{"compound": "barium zinc fluoride", "space_group": "Cmc2₁", "method": "BLYP, Reuss's bound, as under hydrostatic pressure", "bulk elastic modulus [GPa]": 51}
{"compound": "α-bismuth selenide", "method": "GGA-PBE", "calculated energy band gap [eV]": 0.71, "expt.": "band gap = 0.27 eV (tetradymite, 298 K)"}